Computed values

[DFT (PBE)] AlGa2P3 (No. 119), 8 GPa: lowest zone-center optical phonon frequency (negative if imaginary) = 90.58 cm-1, relative permittivity ε_r (electronic contribution, averaged over directions) = 9.355, long-wavelength refractive index n_∞ averaged over polarisation directions = 3.058
[EAM (force field)] Al2AgCu2 (No. 166): lowest zone-center optical phonon frequency (negative if imaginary) = 48.66 cm-1
[DFT (LDA)] PbInSe (No. 166) (remark: doubtful: it relaxed to a cell whose proportions differ from the given one's by over 8%): lowest zone-center optical phonon frequency (negative if imaginary) = 21.66 cm-1
[DFT (PBE)] ScIn3N4 (No. 215): lowest zone-center optical phonon frequency (negative if imaginary) = 113.0 cm-1
[PET-OMat-S (machine-learned potential)] Zn5STe4 (No. 160): lowest zone-center optical phonon frequency (negative if imaginary) = 28.49 cm-1
[DFT (PBE)] CsCl-type AlRu, (001) biaxial strain, ε_∥ = +2.4%, ε_⊥ = 0: lowest zone-center optical phonon frequency (negative if imaginary) = 279.0 cm-1
[PBE+D3(BJ)] BiPSTe2 (R3m): lowest zone-center optical phonon frequency (negative if imaginary) = 25.89 cm-1
[PET-OMat-S (machine-learned potential)] Sn2ZnNi (No. 164), 7.5 GPa: lowest zone-center optical phonon frequency (negative if imaginary) = 122.8 cm-1
[PET-OMat-S+D3(BJ) (machine-learned potential)] Al2NP (R3m): lowest zone-center optical phonon frequency (negative if imaginary) = 160.3 cm-1
[PET-OMat-S (machine-learned potential)] MnFe4Co2Ni3 (P4mm): lowest zone-center optical phonon frequency (negative if imaginary) = 64.09 cm-1
[PET-OMAD-S (machine-learned potential)] Al5MoTi2 (No. 25): lowest zone-center optical phonon frequency (negative if imaginary) = 158.2 cm-1
[MACE-MPA-0 (machine-learned potential)] Na2Ag2Cl3Br (No. 25): lowest zone-center optical phonon frequency (negative if imaginary) = 18.96 cm-1